Simulation summary

We ran DFT (r2SCAN) on substitutional carbon on the oxygen site adjacent to substitutional chlorine on the oxygen site in m-ZrO2 (O site (3 × Zr, 2.05–2.16 Å), q = +3) and found that its Bader effective charge of an individual Zr atom at a distance of 1.9 Å from the defect center is 2.53 e, its Bader effective charge of an individual Zr atom at a distance of 2.3 Å from the defect center is 2.59 e, its O Bader charge averaged over 2 atoms located 2.4 Å from the center of the defect is -1.28 e, its Bader effective charge of an individual Zr atom at a distance of 2.6 Å from the defect center is 2.56 e, its Bader effective charge of an individual O atom at a distance of 2.6 Å from the defect center is -1.33 e and its average Bader charge of 2 O atoms 2.9 Å from the defect center (lower-valued of 2 types at that distance) is -1.33 e.